Substitutional Ga on the Zr site neighboring substitutional Ga on the Zr site in monoclinic O₂Zr (space group No. 14) (charge -1, spin 1/2, about C1 symmetry, nucleus: Zr with 7 O at 2.03 to 2.29 Å, 2.2 Å from the atom with the most spin) was studied in r²SCAN on HSE06 geometries (remark: this charge is never the stable one; the isotropic part is numerically unsure by about 3 MHz; the isotropic part lacks core polarization; in a test radical the isotropic part was over 25% off the all-electron value), where its isotropic ⁹¹Zr hyperfine coupling a equals 2.72 MHz.